Compound, Space group, Case, Method, Remark, Result
yttrium aluminum garnet (YAG), -, "substitutional gadolinium impurity at the aluminum site, on the 16a site with 6 O neighbours at a mean 1.92 Å", DFT (r2SCAN), this charge state isn't settled, d_NN(Gd–O) at q = +1 2.20 angstrom; displacement of Gd from the lattice site in charge state +1 0.08 angstrom
ceria (cerium dioxide), "Fm-3m, No. 225", substitutional gadolinium impurity at the cerium site, DFT (r2SCAN), -, d_NN(Gd–O) at q = +2 2.22 angstrom; displacement of Gd from the lattice site in charge state +2 0.35 angstrom
rhombohedral LaAlO3, R-3c, Gd on La's site, hybrid DFT (HSE06), this charge state isn't settled, d_NN(Gd–O) at q = +2 2.33 angstrom; displacement of Gd from the lattice site in charge state +2 0.30 angstrom; d_NN(Gd–O) at q = 0 2.38 angstrom; displacement of Gd from the lattice site in charge state 0 0.04 angstrom
trigonal yttrium oxyfluoride, -, substitutional gadolinium impurity at the yttrium site, DD-RSH-CAM, -, d_NN(Gd–O) at q = 0 2.31 angstrom; displacement of Gd from the lattice site in charge state 0 0.02 angstrom